Calculated properties

[DD-r2SCANH] AgC5N6H3 (No. 14), +1.2% uniaxial strain along [001]: computed smallest direct gap = 4.360 eV
[DFT (LDA)] InAl4BAs6 (Cm), on the lattice of InAl4BP6: computed smallest direct gap = 0.383 eV